First-principles data

Ga4PAsSb2 (space group Cm), (010) surface, 6.2 Å film by RPBE => electron affinity χ 4.51 eV
wurtzite GeC (space group P63mc) by DFT-PBEsol => volume per atom 11.9 Å³ per atom